Relaxed structures from a DFT study of P on As's site in free-standing monolayer arsenene (buckled honeycomb)

They can include metastable forms and reference structures, such as a clean host or a free molecule. Learned potentials proposed many of the starting structures, and made any amorphous part.

A slab (As71P, charge -1, net moment 1 μB), relaxed in HSE06:
72
Lattice="21.3954 0 0 -10.6977 18.5289 0 0 0 17" pbc="T T F"
As 0.077 0.012 7.816
As 3.488 0.013 7.813
As 7.117 0.005 7.782
As 17.844 0.003 7.787
As 1.783 3.023 7.819
As 5.355 3.091 7.784
As 8.909 3.09 7.793
As 12.48 3.079 7.837
As 16.051 3.089 7.793
As 19.605 3.09 7.783
As -3.567 6.205 7.835
As 0.003 6.166 7.836
As 3.564 6.166 7.839
As 7.132 6.206 7.839
As 10.689 6.182 7.838
As 14.271 6.181 7.836
As -1.802 9.247 7.84
As 5.368 9.247 7.848
As -5.327 9.251 7.836
As 1.784 9.265 7.81
As 8.892 9.252 7.843
As 12.479 9.271 7.803
As -3.567 12.352 7.836
As 0.003 12.352 7.807
As 3.565 12.352 7.814
As 7.133 12.352 7.848
As 10.7 12.355 7.801
As 14.258 12.355 7.795
As -1.776 15.448 7.835
As 5.343 15.447 7.844
As -8.916 15.471 7.827
As -5.365 15.462 7.828
As 1.784 15.471 7.846
As 8.93 15.462 7.837
As 0.025 18.517 7.841
As 3.542 18.516 7.843
P 1.783 1.018 9.086
As 5.351 1.047 9.146
As 19.61 1.048 9.149
As 8.873 1.043 9.157
As 12.48 1.024 9.215
As 16.087 1.044 9.16
As -0.001 4.084 9.168
As 3.566 4.083 9.169
As 7.129 4.089 9.164
As 10.686 4.111 9.178
As 14.275 4.111 9.178
As 17.832 4.09 9.162
As -1.785 7.198 9.207
As 1.782 7.208 9.187
As 5.35 7.197 9.213
As 8.907 7.21 9.214
As 12.481 7.217 9.181
As 16.054 7.211 9.209
As -3.567 10.287 9.206
As 0.019 10.305 9.175
As 3.544 10.304 9.18
As 7.132 10.286 9.216
As 10.719 10.311 9.171
As 14.243 10.312 9.166
As -5.366 13.391 9.173
As -1.776 13.382 9.183
As 1.782 13.359 9.178
As 5.341 13.382 9.193
As 8.933 13.391 9.184
As 12.482 13.362 9.165
As -7.155 16.501 9.196
As -3.571 16.489 9.171
As 0.004 16.477 9.214
As 3.56 16.478 9.218
As 7.137 16.49 9.18
As 10.722 16.501 9.201
